β-NiH; r²SCAN; electron-phonon interaction constant lambda 0.234; mean free path l_e of conduction electrons at 300 K 15.13 nm
LiAl (space group Fd-3m), on the lattice of LiZn; r²SCAN; electron-phonon interaction constant lambda 0.185; mean free path l_e of conduction electrons at 300 K 18.43 nm
osbornite (TiN), at 6 GPa; r²SCAN; electron-phonon interaction constant lambda 0.721; mean free path l_e of conduction electrons at 300 K 4.063 nm
rock salt NbC, at 6 GPa; PBEsol; electron-phonon interaction constant lambda 0.759; mean free path l_e of conduction electrons at 300 K 4.495 nm; vs experimental value: NbC (Fm-3m) at ambient pressure: electron–phonon coupling constant 0.61
B2 RuAl (space group Pm-3m); r²SCAN; electron-phonon interaction constant lambda 0.390; mean free path l_e of conduction electrons at 300 K 8.726 nm
Ta3Sb (space group Pm-3n); PBEsol; electron-phonon interaction constant lambda 0.326; mean free path l_e of conduction electrons at 300 K 6.351 nm
rock salt LaS; r²SCAN (remark: doubtful: the k-mesh, or the interpolation on it, may be too coarse); electron-phonon interaction constant lambda 0.421
CaF2-type PtAl2, +2.4% biaxial strain in the (110) plane; PBEsol; electron-phonon interaction constant lambda 0.428; mean free path l_e of conduction electrons at 300 K 12.71 nm